{"formula": "AlSbSiS", "sg": "#156", "xc": "HSE06+D3(BJ)", "theoretical E_gap [eV]": 1.35}
{"formula": "NaClF6", "sg": "#166", "xc": "BEEF-vdW", "remark": "doubtful", "CBM effective mass [m₀]": 2.73}
{"formula": "CaAg2S2", "sg": "#164", "case": "under an applied pressure of 5 GPa", "xc": "evGW@r²SCAN", "theoretical E_gap [eV]": 2.22}
{"formula": "GeC2N4", "sg": "#224", "xc": "GGA-PBEsol", "remark": "doubtful: two programs disagree under PBEsol", "heat of formation [eV/atom]": 0.26}
{"formula": "MoMnIrGe", "sg": "#216", "case": "uniaxial strain ε = -1% along [001]", "xc": "DFT-LDA", "theoretical E_gap [eV]": 0.00}
{"formula": "Ti2ZnGa3", "sg": "#65", "case": "uniaxial strain ε = -1% along [100]", "xc": "r2SCAN meta-GGA", "density of electronic states g(E) within roughly 0.2 eV on either side of the Fermi level [states/eV per atom]": 0.400, "E_strain [meV/atom]": 0.866, "axial stress under uniaxial loading (tensile positive) [GPa]": -1.804}
{"formula": "Ti3Si", "sg": "#63", "xc": "HSE06 hybrid DFT", "atomic volume [Å^3/atom]": 15.3}
{"formula": "Cu2ZnZrSe4", "sg": "#40", "xc": "r2SCAN meta-GGA", "energy relative to the ordered I-42m structure [meV/atom]": -8.797}
{"formula": "BaAl2Ga2O7", "sg": "#176", "xc": "HSE06 hybrid DFT", "unit cell dimension a [Å]": 5.014, "unit-cell parameter c [Å]": 13.45, "density ρ [g/cm^3]": 5.021, "mean nearest-neighbor separation [Å]": 1.887, "shortest center-to-vertex distance in the Ba coordination polyhedron [Å]": 2.782, "longest Ba bond length in the first coordination shell [Å]": 2.895}
{"formula": "Cd3Hg2ZnS6", "sg": "#156", "xc": "DFT-LDA", "heat of formation [eV/atom]": -0.55}
{"formula": "PdInSn", "sg": "#99", "case": "under an applied pressure of 4 GPa", "xc": "r2SCAN meta-GGA", "density of electronic states g(E) within roughly 0.2 eV on either side of the Fermi level [states/eV per atom]": 0.381}
{"formula": "PtHgF6", "sg": "#148", "case": "uniaxial strain ε = +0.8% along [0001]", "lab value": "unstrained PtHgF6 (LiSbF6 type, R-3): a = 5.13, c = 14.81 Å (powder), density = 7.55 g/cm³ (powder)", "xc": "HSE06 hybrid DFT", "unit cell dimension a [Å]": 5.275, "unit-cell parameter c [Å]": 14.97, "density ρ [g/cm^3]": 7.038, "mean nearest-neighbor separation [Å]": 1.986, "shortest center-to-vertex distance in the F coordination polyhedron [Å]": 1.939, "longest F bond length in the first coordination shell [Å]": 1.939}
{"formula": "CePt2Al2", "sg": "#129", "xc": "GGA-PBEsol", "spin polarisation of the electronic states near the Fermi level [%]": 31.79, "maximum site-projected spin moment [μB]": 0.472}
{"formula": "C2Br3N", "sg": "#14", "case": "under an applied pressure of 1.5 GPa", "xc": "HISS+SOC", "theoretical min. direct gap [eV]": 5.062}
{"formula": "C6H10Cl4N4Sn", "sg": "#2", "case": "under an applied pressure of 4 GPa", "xc": "HSE06+D3", "longest H bond length in the first coordination shell [Å]": 1.077, "volume change [%]": -19.69}
{"formula": "Sc4FePt", "sg": "#123", "xc": "r2SCAN meta-GGA", "reflectivity R(λ = 589 nm) [%]": 51.26, "index of refraction at 589 nm": 2.261, "k (589 nm)": 2.815, "index of refraction at 193 nm": 1.242, "k (193 nm)": 2.016}
{"formula": "L12 Ni3Au", "xc": "GGA-PBEsol", "elastic-constant Debye temperature T_D [K]": 363.1}
{"formula": "YGe2", "sg": "#141", "case": "+2% (001) biaxial strain", "xc": "SCAN+rVV10", "density of electronic states g(E) within roughly 0.2 eV on either side of the Fermi level [states/eV per atom]": 0.328}
{"formula": "Ti6NbAl5", "sg": "P2/m", "xc": "BLYP", "density of electronic states g(E) within roughly 0.4 eV on either side of the Fermi level [states/eV per atom]": 0.861}
{"formula": "CrFePt6", "sg": "#123", "case": "-0.8% (110) biaxial strain", "xc": "PBEsol+DMFT", "max. long-lived d moment (PM state) [μB]": 3.558, "maximum short-time (τ = 0) d-shell moment [μB]": 3.796}
{"formula": "Hf3SSeTe4", "sg": "#156", "xc": "HSE06+D3(BJ)", "theoretical E_gap [eV]": 0.00}
{"formula": "Cs2KMoCl6", "sg": "#225", "xc": "r2SCAN meta-GGA", "remark": "doubtful", "CBM effective mass [m₀]": 2.01}
{"formula": "Ge2SiC", "sg": "R-3m", "case": "at 2 GPa", "xc": "MS0", "density of electronic states g(E) within roughly 0.2 eV on either side of the Fermi level [states/eV per atom]": 0.160}
{"formula": "Nb6WSi", "sg": "#200", "case": "lattice parameters set to V6WSi values", "xc": "r²SCAN+rVV10", "density of electronic states g(E) within roughly 0.2 eV on either side of the Fermi level [states/eV per atom]": 0.506}
{"formula": "Ag3InAl2Se6", "sg": "#24", "xc": "MACE-MPA-0 (machine-learned potential)", "remark": "without LO-TO splitting", "ω_max(Γ) [cm⁻¹]": 355}
{"formula": "RbAgC2", "sg": "P4/mmm", "xc": "GGA-PBEsol", "G_VRH [GPa]": 14.34, "modulus of elasticity (Hill average) [GPa]": 37.06, "C11 [GPa]": 25.23, "C12 [GPa]": 13.66, "C13 [GPa]": 1.31}
{"formula": "Ga4B3As7", "sg": "#160", "xc": "HSE06 hybrid DFT", "atomic volume [Å^3/atom]": 18.7}
{"formula": "LiNbPt2", "sg": "#123", "xc": "GGA-PBEsol", "unit cell dimension a [Å]": 2.857, "density ρ [g/cm^3]": 14.37, "mean nearest-neighbor separation [Å]": 2.613}
{"formula": "V2MoSe4Te2", "sg": "P3m1", "case": "on the lattice of Ta2MoSe4Te2", "xc": "HSE06 hybrid DFT", "net magnetic moment μ [μB per atom]": 0.22}
{"formula": "Cu5FCl4", "sg": "#139", "xc": "GGA-PBEsol", "heat of formation [eV/atom]": -0.35}
{"formula": "Co3Al3Si", "sg": "R-3m", "xc": "optB86b-vdW", "remark": "doubtful: it includes the strain energy of another functional's geometry", "heat of formation [eV/atom]": -0.49}
{"formula": "LiAg2TaSe4", "sg": "#82", "xc": "HSE06 hybrid DFT", "theoretical min. direct gap [eV]": 2.528, "m_h* (harmonic average over directions) [m₀]": 0.861}